Simulation summary

According to DFT-PBE, TaNb₃WC₅ (R3m, rhombohedral) has an E_form of -0.48 eV atom⁻¹.

According to TPSS, cubic SrHfO₃ has an E_form of -3.43 eV atom⁻¹. In the lab, SrHfO3 (monoclinic) shows a formation enthalpy of -1827 kJ/mol.

At the SevenNet-l3i5 (machine-learned potential) level, BaHfO₂F₂ (R3m, rhombohedral) shows an E_form of -3.45 eV atom⁻¹.

According to RPBE, tetragonal TlTcO₄ (remark: doubtful: it includes the strain energy of another functional's geometry) has an E_form of -1.33 eV atom⁻¹.

According to DFT-PBEsol, Ca₂LaTaO₆ (I4/m, tetragonal) (remark: doubtful: it includes the strain energy of another functional's geometry) has an E_form of -3.02 eV atom⁻¹.

According to PBE+U, LiErV3O8 (P3m1) has an E_form of -2.77 eV atom⁻¹.

According to PET-OMat-S (machine-learned potential), Ta₈N₅ (Cmmm, orthorhombic) has an E_form of -0.89 eV atom⁻¹.

According to MACE-MPA-0 (machine-learned potential), a sheet of WMo2S6 has an E_form of -0.86 eV atom⁻¹.